DFT results

fluorite-type PtSn2 (110) (Fm-3m, no. 225), d_slab = 4.6 Å / PBEsol / specific surface energy: 0.82 J m-2
Nb4VMn5 (110) (P4/mmm, no. 123), d_slab = 8.5 Å / r2SCAN+rVV10 (remark: doubtful) / specific surface energy: 2.50 J m-2
Cu2Zn3 (010) (Fdd2, no. 43), d_slab = 9.2 Å / r²SCAN / specific surface energy: 1.41 J m-2
Zr5Fe4Rh (110) (P4/mmm, no. 123), d_slab = 4.5 Å / MACE-MPA-0 (machine-learned potential) / specific surface energy: 1.65 J m-2
LuCuZnAs2 (P3m1), (11-20) surface, 6.0 Å film / r²SCAN / specific surface energy: 1.00 J m-2
ScZrCu4Ga2 (P-6m2), (11-20) surface, 4.2 Å film / HSE06 (remark: doubtful: it includes the strain energy of another functional's geometry) / specific surface energy: 1.51 J m-2
Sc3Rh2In3 (P-62m), (10-10) surface, 19.2 Å film / HSE06 (remark: doubtful: it includes the strain energy of another functional's geometry) / specific surface energy: 1.48 J m-2
KN3 (10-10) (R-3m, no. 166), d_slab = 10.7 Å / HSE06 / specific surface energy: 0.31 J m-2
MgYCuP2 (11-20) (P3m1, no. 156), d_slab = 12.0 Å / PBEsol / specific surface energy: 1.15 J m-2
Rh5Ge3 (100) (Pbam, no. 55), d_slab = 13.5 Å / HSE06 (remark: doubtful: it includes the strain energy of another functional's geometry) / specific surface energy: 1.69 J m-2
Ba2Mg6In (100) (C2/m, no. 12), d_slab = 5.3 Å / PBEsol / specific surface energy: 0.55 J m-2
Nb2AuC (11-20) (R3m, no. 160), d_slab = 7.8 Å / r²SCAN / specific surface energy: 2.32 J m-2
RuB2 (100) (Pmmn, no. 59), d_slab = 10.0 Å / GAM (remark: doubtful: it includes the strain energy of another functional's geometry) / specific surface energy: 2.75 J m-2
ZrTiTe3 (100) (P2_1/m, no. 11), d_slab = 13.5 Å / SCAN+rVV10 (remark: doubtful: it includes the strain energy of another functional's geometry) / specific surface energy: 0.81 J m-2
CuGa2AsTe2 (100) (I-4m2, no. 119), d_slab = 6.2 Å / MS0 (remark: doubtful: it includes the strain energy of another functional's geometry) / specific surface energy: 0.52 J m-2
Pd2InSb (010) (P2_1/c, no. 14), d_slab = 9.4 Å / r²SCAN / specific surface energy: 0.93 J m-2